gaseous NbO, name: niobium monoxide by ωB97M-V//ωB97X-D3(BJ) (remark: the doublet is spin-contaminated, so the true gap may differ much) → relative electronic energy of the doublet state (quartet = 0) 0.44 eV
gaseous TaCl2, name: tantalum dichloride by B2GP-PLYP-D3(BJ)//ωB97X-D3(BJ) (remark: the doublet is spin-contaminated, so the true gap may differ much; a ground state's spin is unsure) → relative electronic energy of the doublet state (quartet = 0) 0.13 eV
gaseous TaF2, name: tantalum difluoride by r2SCAN-D4//ωB97X-D3(BJ) (remark: the doublet is spin-contaminated, so the true gap may differ much; a ground state's spin is unsure) → relative electronic energy of the doublet state (quartet = 0) 0.12 eV
gaseous RhOI⁻, quartet, anion of: iodooxorhodium by PBE0-D3(BJ)//ωB97X-D3(BJ) (remark: the doublet is spin-contaminated, so the true gap may differ much) → relative electronic energy of the doublet state (quartet = 0) 0.27 eV
gaseous RhCl3⁻, quartet, anion of: rhodium trichloride by PBE0-D3(BJ)//ωB97X-D3(BJ) (remark: a ground state's spin is unsure) → relative electronic energy of the doublet state (quartet = 0) 0.12 eV
gaseous ZrCp2⁻, quartet, anion of: bis(cyclopentadienyl)zirconium by r2SCAN-D4//ωB97X-D3(BJ) → relative electronic energy of the doublet state (quartet = 0) 0.35 eV
gaseous Ru(CO)⁺, quartet, cation of: carbonylruthenium by r2SCAN-D4//ωB97X-D3(BJ) (remark: the doublet is spin-contaminated, so the true gap may differ much) → relative electronic energy of the doublet state (quartet = 0) 0.47 eV
gaseous Co(OAc)⁻, quartet, rearranged, anion of: (acetato)cobalt by B2GP-PLYP-D3(BJ)//ωB97X-D3(BJ) (remark: the doublet is spin-contaminated, so the true gap may differ much) → relative electronic energy of the doublet state (quartet = 0) 0.27 eV
gaseous MoCl3(NCMe)2, name: bis(acetonitrile)trichloromolybdenum by B2GP-PLYP-D3(BJ)//ωB97X-D3(BJ) → relative electronic energy of the doublet state (quartet = 0) 0.11 eV
gaseous RhOF⁻, quartet, anion of: fluorooxorhodium by ωB97M-V//ωB97X-D3(BJ) (remark: the doublet is spin-contaminated, so the true gap may differ much) → relative electronic energy of the doublet state (quartet = 0) 0.32 eV
gaseous IrBr⁺, quartet, cation of: iridium monobromide by r2SCAN-D4//ωB97X-D3(BJ) (remark: the doublet is spin-contaminated, so the true gap may differ much) → relative electronic energy of the doublet state (quartet = 0) 0.53 eV
gaseous MoMeF2, name: difluoro(methyl)molybdenum by ωB97M-V//ωB97X-D3(BJ) (remark: the doublet is spin-contaminated, so the true gap may differ much) → relative electronic energy of the doublet state (quartet = 0) 0.52 eV
gaseous VO(OMe)⁻, quartet, anion of: methoxooxovanadium by B2GP-PLYP-D3(BJ)//ωB97X-D3(BJ) (remark: the doublet is spin-contaminated, so the true gap may differ much) → relative electronic energy of the doublet state (quartet = 0) 0.42 eV
gaseous TaH2F⁻, quartet, anion of: fluorodihydridotantalum by r2SCAN-D4//ωB97X-D3(BJ) (remark: the doublet is spin-contaminated, so the true gap may differ much; a ground state's spin is unsure) → relative electronic energy of the doublet state (quartet = 0) 0.11 eV
gaseous Rh(EtCp)⁻, quartet, anion of: (ethylcyclopentadienyl)rhodium by ωB97M-V//ωB97X-D3(BJ) (remark: the doublet is spin-contaminated, so the true gap may differ much) → relative electronic energy of the doublet state (quartet = 0) 0.25 eV
gaseous MoCl2(NCMe)2⁻, quartet, anion of: bis(acetonitrile)dichloromolybdenum by PBE0-D3(BJ)//ωB97X-D3(BJ) (remark: the doublet is spin-contaminated, so the true gap may differ much; a ground state's spin is unsure; the ion is at best metastable) → relative electronic energy of the doublet state (quartet = 0) 0.05 eV